First-principles data

RbFeSe2 (C2/c) by PBEsol → E_form -0.71 eV/atom
HgAcO6I (#149) by AM05 → electron effective mass m* 0.43 m_e
SrO4Br2 (#68) by PET-OMAD-S+D3(BJ) (machine-learned potential) (remark: without LO-TO splitting) → maximum zone-center phonon frequency (no LO-TO splitting) 750 cm^-1
AuSrBaP (#216) by DD-r2SCANH → calculated energy gap 1.03 eV